DFT results

Task: estimate the HSE06-D3(BJ) result for the band of the Si-O stretch of OH bonded to Si (mixed with the motion of the slab's own bonds; the higher in wavenumber of 2 such; 2 modes per cell) at the reacting site after the step O-SiMe3* + SiCl4 → O-SiCl3* + SiMe3Cl (earlier: SiMe3(NMe2) binds at O-H and loses NMe2 as HNMe2) on SiO2(101) (α-cristobalite, 4.9 single silanols/nm²) (1.6 nm² cell) (remark: such values missed their lab check in r2SCAN+rVV10; the product may have lower forms).
Answer: harmonic wavenumber (intensity-weighted mean) 991 cm-1

Task: estimate the HSE result for substitutional Se on the S site next to substitutional N on the S site in 2H-molybdenum disulfide (space group P6_3/mmc, no. 194) (2H polytype, at the measured lattice, charge 0, C1 symmetry, local vibrational mode: the 2nd highest of 4).
Answer: harmonic wavenumber 566 cm-1